DFT results

- CsPb2I5 [I4/mcm]: r²SCAN+rVV10 density 6.09 g/cm³, energy above competing phases 7 meV/atom, cohesive energy 2.80 eV/atom
- CaNiIr [Imma]: DFT-r2SCAN volume 16.4 Å³/atom
- Na2PdO3 [C2/m]: DFT-r2SCAN computed band gap 1.43 eV
- IrCuGe4 [I4/mcm]: DFT-r2SCAN volume 19.0 Å³/atom